Computed values

## (001) slab in vacuum with 6 cation layers cleaved from bulk θ-Al2O3 (space group C2/m), 1 oxygen atoms added as peroxide on each side per 34 Å² cell, 2×1 in-plane supercell, Miller indices from a 11.8×2.9×5.6 Å cell
LDA on r2SCAN+rVV10 geometries results
remark: not checked against measurements
peroxide formation energy per added O, referenced to the clean slab and O2 (negative = exothermic): -1.054 eV

## Ir(EtCp)(cod) adsorbed on Ir(111) precovered with 3.7 CO per nm², 1.61 nm² cell, cod: 1,5-cyclooctadiene
rev-vdW-DF2 results
remark: this method missed its lab check on clean surfaces
adsorption energy, with more negative values meaning stronger binding: -1.40 eV